With DD-r2SCANH, we obtain for Cs₂InBr₅ (P4/mmm) (on the lattice of Cs2InCl5) a computed band gap of 4.36 eV.
With rev-vdW-DF2, we obtain for Ga₇AlTeSe₇ (P3m1) (+0.5% uniaxial strain along [1-100]) an energy relative to the unstrained cell of 0.132 meV/atom and a uniaxial stress, positive in tension of 0.391 GPa.
Calculations on LiMnBiO (Pmma) with MACE-MPA-0 (machine-learned potential) yield a highest zone-centre vibration of the computed cell of 586.0 cm⁻¹.
With r2SCAN, we obtain for Cs₄TiO₄ (cesium orthotitanate) (C2/m) a density of 4.811 g/cm³, a mean distance to the nearest neighbour of 2.352 Å, a lattice constant a of 10.40 Å, a lattice constant b of 6.799 Å, a lattice constant c of 6.590 Å and a β of the conventional cell of 107.6 °.
Calculations on FeInSi₂ (Cmcm) with r2SCAN yield a formation energy of 0.09 eV/atom.
Calculations on Be₂Zn₃SSe₄ (R3m) with MACE-MPA-0 (machine-learned potential) (remark: without LO-TO splitting) yield a highest zone-center phonon of 536 cm-1.
Calculations on CaAg₂SnSe₄ (I4̄2m) with PBEsol yield a formation energy of -0.59 eV/atom.
With PBEsol+DMFT, we obtain for Cr₃Al₄ (I4/mmm) (-2.4% biaxial strain in the (001) plane) a computed band gap of 0.00 eV.